First-principles data

Within HSE06 ΔSCF on r²SCAN geometries, the Bi_Si–N_i pair in diamond cubic Si (charge +2, atom: Bi with 4 Si at 2.64 to 2.77 Å, part of the defect) (remark: such values missed their lab check, which had only other elements; one k-point can split like atoms by about 0.3 eV; the frozen core may make Bi's shifts too large) is found to have a Bi 4f binding energy minus that of bismuth substituting for silicon in charge state +1 of 0.30 eV.